DFT results

DFT-PBE gives KInS2 in C2/c, #15 a calculated Eg of 2.06 eV. B3LYP gives Na2Ga2GeS6 in Fdd2, #43 a calculated Eg of 3.88 eV. Experimentally, it has a band gap of 3.29 eV (orthorhombic). PBE0 predicts that RhSi in P21/c has a calculated Eg of 0.29 eV. HSE06+D3 predicts that Gd(NO3)(OH)2 in P21, #4 has a calculated Eg of 5.74 eV.